formula  symmetry  case  theory  hole mass in HSE06, in the lightest direction [mₑ]  hole mass in HSE06, in the heaviest direction [mₑ]  assured density-of-states mass of the holes in HSE06 [mₑ]  complexity factor of the holes in HSE06  assured complexity factor of the holes in HSE06  least vertical distance from the holes' band to the next, near its edge, in HSE06 [eV]
orthorhombic Zn₂AlO₂N  Cmc2₁, orthorhombic  carriers: holes  HSE  0.55  4.70  2.32  2.4  2.4  0.00